We ran r2SCAN on the Ta-Cr compound Ta3Cr (P4/mmm) and found that its lattice constant a is 3.157 Å and its lattice constant c is 6.588 Å. We ran PBEsol on the lanthanum bismuth selenide La3Bi2Se (P-3m1) and found that its lattice constant a is 4.521 Å, its lattice constant c is 11.01 Å, its density is 7.786 g/cm³, its mean distance to the nearest neighbour is 3.166 Å and its shortest distance between two atoms is 3.088 Å. When neutral antisite gallium on the yttrium sublattice (Ga_{Y}) in Y-Pt-Cu-Ga compound Y2PtCu4Ga3 (P-4m2) (30-atom simulation cell, with respect to the elemental phases) is calculated with optB88-vdW (remark: doubtful: it includes the strain energy of another functional's geometry), the formation energy is 2.75 eV. We ran r2SCAN on an atomically thin sheet of Al2Si2P3Br3 (P31m) (4-layer) (remark: doubtful) and found that its electron affinity is 4.34 eV. We ran mTASK on NaLiCO3 (lithium sodium carbonate) (P63/mmc) (remark: doubtful) and found that its hole mass (harmonic mean over directions) is 1.933 m_e. We ran optPBE-vdW on the (11-20) surface plane of MgTlO6I (P312) (7.8 Å thick) and found that its calculated smallest direct gap is 0.570 eV. We ran LDA on a neutral missing gallium atom (v_{Ga}) in Sc-Zn-Ga compound Sc3ZnGa2 (P4/mmm) (24-atom simulation cell, with respect to the elemental phases) (remark: doubtful: it includes the strain energy of another functional's geometry) and found that its formation energy is 1.90 eV. We ran HSE06 on the (010) surface plane of Ti2N2S (Cmc21) (5.9 Å thick) and found that its calculated band gap is 2.70 eV. We ran r2SCAN on a substitutional platinum impurity at the tantalum site (Pt_{Ta}) in double perovskite strontium aluminum tantalate (Fm-3m) (1/4 substitution) and found that its lattice constant a is 7.781 Å, its mean distance from the doped site to its 6 nearest neighbours is 1.979 Å and its change in volume per atom is -0.487 %. We ran HSE06 on Nb5Mo (C2/m) and found that its density of states within about 0.4 eV of the Fermi level is 1.000 states/eV per atom. When an atomically thin sheet of niobium tungsten molybdenum sulfide Nb2WMo2S10 (Cm) (1L) is calculated with HSE06+D3(BJ) (remark: doubtful: it includes the strain energy of another functional's geometry), the formation energy is -0.97 eV/atom. When the (100) surface plane of Cu-Au-Sn compound CuAuSn (I4/mmm) (4.1 Å thick) is calculated with HSE06 (remark: doubtful), the density of states within about 0.2 eV of the Fermi level is 0.285 states/eV per atom. When I substituting for S in Cu2ZnSnS4 (I-4) (25% I) is calculated with r2SCAN, the lattice constant a is 5.660 Å, the lattice constant c is 11.47 Å, the mean distance from the doped site to its 4 nearest neighbours is 2.946 Å and the change in volume per atom is 15.50 %. We ran r2SCAN+D3(BJ) on CdHg4Se5 (I-4) (remark: doubtful: it includes the strain energy of another functional's geometry) and found that its formation energy is -0.32 eV/atom. We ran LDA on Cd3Zn2S3Te2 (I-4m2) and found that its hole mass (harmonic mean over directions) is 0.157 m_e. When an atomically thin sheet of Bi2Te3 (bismuth(III) telluride) (Pnma) (1L) is calculated with LDA (VWN), the calculated smallest direct gap is 1.119 eV. When bulk Bi2Te3 (R-3m) is measured, the smallest direct gap is 0.18 eV.